Computed values

With HSE06+BSE, we obtain for ordered Mg0.5Zn0.5O (space group P4/mmm, No. 123) a refractive index at 589 nm with excitons of 2.035.

With G0W0+BSE, we obtain for 2H-SiC (space group P63mc) (+2.4% uniaxial strain along [1-100]) a refractive index at 589 nm with excitons of 2.733. In experiments on unstrained SiC (2H, P63mc), the refractive index is 2.6686 (at 500 nm).

With G0W0+BSE, we obtain for cubic diamond (carbon) a refractive index at 589 nm with excitons of 2.460. Measurements on C (Fd-3m) find a refractive index of 2.42 (diamond, average index).

With G0W0+BSE, we obtain for gallium oxide (Ga2O3) (space group R-3, No. 148) a refractive index at 589 nm with excitons of 2.007. When Ga2O3 (β, C2/m) is measured, the refractive index is 1.95 (at 589 nm).

Calculations on orthorhombic ZnSiN2 (space group Pna21) (-1% biaxial strain in the (001) plane) with HSE06+BSE yield a refractive index at 589 nm with excitons of 2.289. Experimentally, ZnSiN2 (Pna21) has a refractive index of 2.18 (film, at 676.4 nm, in the basal plane, TM guided mode, assumed to be n_y).

With HSE06+BSE, we obtain for ordered MgSn0.5Si0.5N2 (space group I-42m, No. 121) a refractive index at 589 nm with excitons of 2.357.

Calculations on rock-salt calcium oxide (space group Fm-3m, No. 225) with HSE06+BSE yield a refractive index at 589 nm with excitons of 1.954. In experiments on it, the refractive index is 1.838 (lime, at 589 nm).

Calculations on MgZnGeS4 (space group I-4) with G0W0+BSE yield a refractive index at 589 nm with excitons of 2.354.